Computed values

[a test of r2SCAN's magnetic order (no splitting calculated)] BaCu3O4 (Cmmm): mean altermagnetic splitting in HSE06 = 0.000 eV
[r2SCAN meta-GGA] BaTi(PO4)2 (C2/m): shear modulus = 45.7 GPa, Young's modulus = 112 GPa